First-principles data

r²SCAN on r²SCAN+rVV10 geometries gives a slab model of the orthorhombic Pca21 HfO2 (001) surface (free-standing, 6 cation layers) (c as the polar axis, per 1×2 cell of area 52 Å²: 1 Ba replacing Hf in the innermost layers, 1 O missing, negative surface decorated with 2 H⁺ and positive surface with as many OH⁻) (remark: not checked against measurements; the doped film is only metastable; includes a lasting rearrangement of the host) a solution energy (taking up rock-salt BaO and giving off monoclinic HfO2) of 0.581 eV per Ba.